* α-cristobalite SiO2(101) slab bearing 4.9 single silanols (≡Si-OH) per square nanometer of surface, band of the Si-O stretch of O bonded to Si and Zr (one mode per cell) at the reacting site before the step Zr-O-H* + HfCl4 → Zr-O-HfCl3* + HCl (earlier: ZrCl4 binds at O-H and loses Cl as HCl, then H2O replaces the grafted group's Cl with OH, releasing HCl (three times)), cell area 1.6 nm²: r2SCAN+rVV10 (remark: such values missed their lab check in r2SCAN+rVV10) ν̃_harm 1039 cm^-1, harmonic wavenumber with deuterium substituted for hydrogen 1031 cm^-1